First-principles data

Task: estimate the r2SCAN+rVV10 result for fluorinated rutile GeO$_2$(110) (5.6 terminal F/nm², 5.6 bridging F/nm²) after replacement of 1.9 O/nm² with 2 F each (1.07 nm² cell) (remark: a rebuilt layer, which a real surface needn't reach; from a provisional projection; sensitive to the slab's thickness).
Answer: mean back-bond ICOHP before the modification step for surface germanium that takes up 1 added F (only bonds to fluorine and oxygen that remain intact) -5.63 eV and ⟨ICOHP⟩ after modification (intact back bonds to F and O, surface Ge with 1 added F) -5.87 eV